Task: estimate the DFT-r2SCAN result for Li4SnCO6 (C2) (under 16 GPa).
Answer: atomic volume 9 Å^3/atom

Q: What does DFT-HSE06 give for InAl2As3 (P3m1)?
A: The computed smallest direct gap is 1.579 eV.

Task: estimate the DFT (LDA) result for Li3Cd (Fm-3m) (-0.75% [111] uniaxial strain) (remark: doubtful: the k-mesh, or the interpolation on it, may be too coarse).
Answer: DOS within ~0.2 eV of EF 0.445 states/eV per atom and average Fermi velocity 7.756 10⁵ m/s

Q: What does DFT-PBE give for ordered Ga0.5Al1.5O3 (R-3)?
A: The atomic volume is 9 Å^3/atom.

Q: What does WC give for ScB4N5 (R3m) (remark: doubtful: it includes the strain energy of another functional's geometry)?
A: The formation enthalpy is -1.2 eV atom⁻¹.

Task: estimate the r2SCAN+D3(BJ) result for Ca3Ag3PAs2 (P-6).
Answer: atomic volume 20 Å^3/atom

Task: estimate the PBE+D3 result for LiBaGaP2 (I-4m2) (+2% [001] uniaxial strain).
Answer: atomic volume 21 Å^3/atom

Q: What does PBE+U give for LiVOF2 (C2/c)?
A: The formation enthalpy is -3.0 eV atom⁻¹.

Task: estimate the DFT-PBE result for CrVO4 (P-421m) (+1.2% biaxial strain in the (100) plane).
Answer: magnetic moment 0.5 μ_B/atom

Q: What does HSE06@PBE give for AlB3N2P2 (Pmm2)?
A: The computed smallest direct gap is 1.035 eV.

Task: estimate the DFT (LDA) result for ordered Ga0.75Al0.25P0.75Sb0.25 (Pmm2).
Answer: wavenumber of the lowest-lying optical phonon at the Brillouin zone centre (negative if imaginary) 59.92 cm^-1

Task: estimate the PBE+SOC result for LaAgO2 (R-3m) (under 10 GPa).
Answer: atomic volume 18 Å^3/atom

Task: estimate the r2SCAN+D3(BJ) result for 2H-PbI2 (P-3m1) (-1.5% biaxial strain in the (0001) plane).
Answer: E_strain 1.763 meV/atom and average in-plane stress (tensile positive) -0.447 GPa

Task: estimate the DFT-PBE result for GaBP2 (R3m) (biaxial ε∥ = +1%, (0001) plane).
Answer: E_strain 2.238 meV/atom and average in-plane stress (tensile positive) 2.222 GPa

Q: What does DFT-PBE give for In2AlN3 (P-3m1) (+2.4% [11-20] uniaxial strain)?
A: The effective mass of electrons is 0.13 m0.

Task: estimate the r2SCAN+SOC result for InNa3Se2 (Pmmm) (remark: doubtful: it includes the strain energy of another functional's geometry).
Answer: formation enthalpy -0.7 eV atom⁻¹